Calculated properties

We ran DFT-r2SCAN on SiGe (F-43m) with 6.25% of the Si atoms replaced by Bi (1.5×10²¹ cm⁻³) (ordered alloy, periodically repeated neutral dopants, lattice constants fixed at the undoped r2SCAN values, no SOC) (remark: the same calculation in HSE06 missed its lab check) and found that its calculated bandgap shift of the undoped host with the same number of added electrons and a uniform compensating background is -0.017 eV.

When the reaction Mo((CH3)3CN)2Cl2* + O* → Mo(CH3C(CH2)(CH3)N)((CH3)3CN)Cl2* + OH* on Mo(110) is calculated with rev-vdW-DF2 (remark: this method puts whole depositions too far uphill), the reaction energy for separately adsorbed reactants and products is 0.36 eV.

When atomic O adsorbed on Ru(0001) precovered with 0.6 cymene per nm² (1.59 nm² cell, cymene: p-cymene) is calculated with r²SCAN+rVV10//rev-vdW-DF2 (remark: the same calculation in rev-vdW-DF2 missed its lab check on clean surfaces; the clean surface's cell may differ in width), the adsorption energy difference from the bare surface (positive if weaker) is -0.07 eV.

We ran DFT-r2SCAN on Ni occupying a Si site at the coincidence-site-lattice Σ5 (210)[001] symmetric tilt boundary in fluorite NiSi<sub>2</sub> (a single antisite in a boundary cell of area 1.30 nm²) (remark: not checked against measurements; the cut leaves faces that lie above the crystal's plain ones) and found that its Rice-Wang embrittlement energy per antisite atom, negative if embrittling, antisite atom left where cleavage leaves it is 1.18 eV, its change in the work of separation per area (antisite atom left where the cleavage finds it) is 0.15 J/m² and its free-surface segregation energy from a substitutional site in bulk NiSi2 (negative if bound) (antisite atom left where the cleavage finds it) is 0.97 eV.

When InMe2(OiPr) adsorbed on hydroxylated α-Al2O3(0001), with 15.3 bridging OH per nm² (undissociated, 0.73 molecules/nm²) is calculated with r²SCAN+rVV10 (remark: not checked against measurements; counts from the monomer, though the vapour can be largely dimers), the adsorption energy (negative if bound) is -2.04 eV.

When the reaction HfI4 → HfI3* + I* on a-Ta<sub>2</sub>O<sub>5</sub> with an OH site density of 4.7 sites/nm² (10 Pa gas pressure, 1.27 nm² cell) is calculated with transition-state theory on ωB97M-V//r²SCAN+rVV10 (remark: r2SCAN+rVV10 missed its lab check on sticking probabilities; a lower path may exist; includes a surface proton's move; one patch of a glass that a learned potential made; the saddle covers only part of the step; the slab has a lower form; with estimated vibrations), the common logarithm of the forward reaction rate coefficient (per second, from the adsorbed state) at 250 °C is 4.4.

We ran DFT-HSE06 on a Ga atom (bonded to 4 O at 1.82 to 1.90 Å; 2.9 Å from the defect's centre; 6.9 Å into the amorphous InGaZnO4 from the interface) at an O vacancy (charge +2; 5.2 Å into the amorphous InGaZnO4 from the interface) in a stack of amorphous HfO2 on amorphous InGaZnO4 (remark: one small model of the interface; includes a wider rearrangement of the stack; atoms move off their sites) and found that its ground-state IAO charge of Ga is 1.05 e.

We ran HSE06 on r²SCAN geometries on an O atom (bonded to 3 In; 3.83 Å from the defect) at interstitial H (charge -1; as a hydroxyl; nearest metals In at 2.6 Å, Zn at 2.6 Å, In at 2.6 Å, In at 2.6 Å and Zn at 2.7 Å) in a-InGaZnO (In:Ga:Zn = 2:1:1) (remark: such values missed their lab check; a learned potential made the glass; it may ionize in a larger cell; metals trap two of the electrons, and in HSE06 such forms are almost never as stable as charge +1) and found that its nuclear quadrupole coupling constant C_Q of ¹⁷O is 4.67 MHz.